Computed values

RuH2(PF3)3/RuAl(100) (Al-terminated) by rev-vdW-DF2 -> shortest interfacial Ru–Al bond, adsorbate Ru to surface Al 2.69 Å, shortest interfacial H–Al bond, adsorbate H to surface Al 1.86 Å, length of the longest Ru-P bond within the adsorbed species 2.25 Å, length of the longest F-P bond within the adsorbed species 1.61 Å, Ru–H bond length in the adsorbate 1.76 Å